With r2SCAN, we obtain for an O atom (bonded to 1 In and 3 Zn; 3.57 Å from the defect) at interstitial H (charge -1; as H on metal; nearest metals Zn at 1.6 Å, Ga at 2.9 Å, In at 3.0 Å, Zn at 3.0 Å and In at 3.5 Å) in In-Ga-Zn oxide (amorphous, 2:1:2 metal atomic ratio) (remark: not checked against measurements; a learned potential made the glass; usually not the lowest form at this charge; without the cell's charged background, about 0.2 eV higher per unit of positive charge; with the core hole its sign may differ) an O 1s binding energy shift in the initial-state approximation, relative to the O mean in the pristine film of -0.02 eV and an O 1s BE shift (initial state only, same atom, defective minus pristine) of 0.13 eV. With r2SCAN, we obtain for an O atom (bonded to 3 Ga and 1 Zn; 3.54 Å from the defect) at interstitial H (charge -1; as a hydroxyl; nearest metals Ga at 2.4 Å, Ga at 2.5 Å, Ga at 2.6 Å, Ga at 2.6 Å and Ga at 2.9 Å) in amorphous gallium zinc oxide with an atomic Ga:Zn ratio of 5:1 (remark: not checked against measurements; a learned potential made the glass; metals trap two of the electrons; includes a lasting rearrangement of the glass; without the cell's charged background, about 0.2 eV higher per unit of positive charge; with the core hole its sign may differ) an O 1s binding energy shift in the initial-state approximation, relative to the O mean in the pristine film of 0.38 eV and an O 1s BE shift (initial state only, same atom, defective minus pristine) of -0.07 eV. Calculations on an O atom (bonded to 2 In and 2 Zn; to 1 In and 3 Zn without the defect; 2.81 Å from the defect) at an O vacancy holding one H (charge -1; as H on metal; the missing O was bonded to 1 In and 3 Zn; nearest metals Zn at 1.9 Å, Zn at 2.1 Å, Zn at 2.1 Å, In at 2.2 Å and Zn at 3.1 Å) in amorphous indium zinc oxide with an atomic In:Zn ratio of 1:3 with r2SCAN (remark: not checked against measurements; a learned potential made the glass; it may ionize in a larger cell; metals trap two of the electrons, and in HSE06 such forms are almost never as stable as charge +1; without the cell's charged background, about 0.2 eV higher per unit of positive charge; with the core hole its sign may differ) yield an O 1s binding energy shift in the initial-state approximation, relative to the O mean in the pristine film of -0.50 eV and an O 1s BE shift (initial state only, same atom, defective minus pristine) of 0.03 eV. Calculations on an O atom (bonded to 1 Ga and 3 Zn; 3.35 Å from the defect) at interstitial H (charge -1; as H on metal; nearest metals Zn at 1.6 Å, Zn at 1.7 Å, Zn at 2.0 Å, Zn at 2.7 Å and Zn at 3.4 Å) in amorphous gallium zinc oxide with an atomic Ga:Zn ratio of 1:2 with r2SCAN (remark: not checked against measurements; a learned potential made the glass; usually not the lowest form at this charge; without the cell's charged background, about 0.2 eV higher per unit of positive charge; with the core hole its sign may differ) yield an O 1s binding energy shift in the initial-state approximation, relative to the O mean in the pristine film of -0.61 eV and an O 1s BE shift (initial state only, same atom, defective minus pristine) of 0.05 eV. With r2SCAN, we obtain for an O atom (bonded to 1 In and 2 Zn; to 1 In and 3 Zn without the defect; 1.47 Å from the defect) at interstitial H (charge +1; as a hydroxyl; nearest metals Zn at 2.3 Å, Zn at 2.3 Å, Zn at 2.6 Å, Zn at 2.6 Å and Zn at 2.7 Å) in amorphous indium zinc oxide with an atomic In:Zn ratio of 1:5 (remark: not checked against measurements; a learned potential made the glass; without the cell's charged background, about 0.2 eV higher per unit of positive charge; with the core hole its sign may differ) an O 1s binding energy shift in the initial-state approximation, relative to the O mean in the pristine film of -0.17 eV and an O 1s BE shift (initial state only, same atom, defective minus pristine) of -0.14 eV. Calculations on an O atom (bonded to 2 Ga and 1 Zn; 3.94 Å from the defect) at an O vacancy holding one H (charge -1; as H on metal; the missing O was bonded to 1 In and 2 Ga; nearest metals In at 1.7 Å, Ga at 1.9 Å, Ga at 1.9 Å, Ga at 3.2 Å and Ga at 3.6 Å) in amorphous In-Ga-Zn oxide (In:Ga:Zn = 1:4:1) with r2SCAN (remark: not checked against measurements; a learned potential made the glass; metals trap two of the electrons, and in HSE06 such forms are almost never as stable as charge +1; without the cell's charged background, about 0.2 eV higher per unit of positive charge; with the core hole its sign may differ) yield an O 1s binding energy shift in the initial-state approximation, relative to the O mean in the pristine film of -0.36 eV and an O 1s BE shift (initial state only, same atom, defective minus pristine) of -0.21 eV. With r2SCAN, we obtain for an O atom (bonded to 1 In, 1 Ga and 1 Zn; 3.94 Å from the defect) at an O vacancy (charge 0; the missing O was bonded to 1 In and 2 Zn; nearest metals Zn at 1.2 Å, In at 1.8 Å, Zn at 2.5 Å, Zn at 3.3 Å and Zn at 3.3 Å) in In-Ga-Zn oxide (amorphous, 2:1:3 metal atomic ratio) (remark: not checked against measurements; a learned potential made the glass; with the core hole its sign may differ) an O 1s binding energy shift in the initial-state approximation, relative to the O mean in the pristine film of -0.03 eV and an O 1s BE shift (initial state only, same atom, defective minus pristine) of 0.01 eV. Calculations on an O atom (bonded to 1 Ga and 3 Zn; 3.29 Å from the defect) at interstitial H (charge +1; as a hydroxyl; nearest metals Zn at 2.4 Å, Ga at 2.4 Å, Ga at 2.5 Å, Zn at 2.6 Å and Ga at 2.7 Å) in amorphous gallium zinc oxide with an atomic Ga:Zn ratio of 2:1 with r2SCAN (remark: not checked against measurements; a learned potential made the glass; without the cell's charged background, about 0.2 eV higher per unit of positive charge; with the core hole its sign may differ) yield an O 1s binding energy shift in the initial-state approximation, relative to the O mean in the pristine film of 0.30 eV and an O 1s BE shift (initial state only, same atom, defective minus pristine) of 0.18 eV. With r2SCAN, we obtain for an O atom (bonded to 1 In and 2 Ga; 3.85 Å from the defect) at an O vacancy holding two H (charge 0; as two H on metals; the missing O was bonded to 3 Ga; nearest metals Ga at 1.9 Å, Ga at 2.3 Å, Ga at 2.4 Å, Ga at 2.9 Å and Ga at 3.0 Å) in amorphous indium gallium oxide with an atomic In:Ga ratio of 1:2 (remark: not checked against measurements; a learned potential made the glass; with the core hole its sign may differ) an O 1s binding energy shift in the initial-state approximation, relative to the O mean in the pristine film of 0.04 eV and an O 1s BE shift (initial state only, same atom, defective minus pristine) of -0.07 eV. Calculations on an O atom (bonded to 1 In and 2 Ga; 2.94 Å from the defect) at interstitial H (charge +1; as a hydroxyl; nearest metals In at 2.5 Å, Ga at 2.6 Å, In at 2.6 Å, Ga at 2.8 Å and In at 2.8 Å) in amorphous In-Ga oxide (In:Ga = 2:1) with r2SCAN (remark: not checked against measurements; a learned potential made the glass; without the cell's charged background, about 0.2 eV higher per unit of positive charge; with the core hole its sign may differ) yield an O 1s binding energy shift in the initial-state approximation, relative to the O mean in the pristine film of 0.24 eV and an O 1s BE shift (initial state only, same atom, defective minus pristine) of 0.21 eV. Calculations on an O atom (bonded to 4 Zn; 2.62 Å from the defect) at interstitial H (charge -1; as H on metal; nearest metals Zn at 1.7 Å, Zn at 1.8 Å, Zn at 2.3 Å, Zn at 2.4 Å and Zn at 2.7 Å) in amorphous gallium zinc oxide with an atomic Ga:Zn ratio of 1:1 with r2SCAN (remark: not checked against measurements; a learned potential made the glass; usually not the lowest form at this charge; includes a lasting rearrangement of the glass; without the cell's charged background, about 0.2 eV higher per unit of positive charge; with the core hole its sign may differ) yield an O 1s binding energy shift in the initial-state approximation, relative to the O mean in the pristine film of -0.47 eV and an O 1s BE shift (initial state only, same atom, defective minus pristine) of -0.15 eV. Calculations on an O atom (bonded to 3 In and 1 Zn; 2.99 Å from the defect) at interstitial H (charge -1; as H on metal; nearest metals In at 1.9 Å, In at 1.9 Å, In at 3.2 Å, In at 3.2 Å and In at 3.5 Å) in amorphous In-Zn oxide (In:Zn = 5:1) with r2SCAN (remark: not checked against measurements; a learned potential made the glass; usually not the lowest form at this charge; includes a lasting rearrangement of the glass; without the cell's charged background, about 0.2 eV higher per unit of positive charge; with the core hole its sign may differ) yield an O 1s binding energy shift in the initial-state approximation, relative to the O mean in the pristine film of 0.15 eV and an O 1s BE shift (initial state only, same atom, defective minus pristine) of 0.20 eV.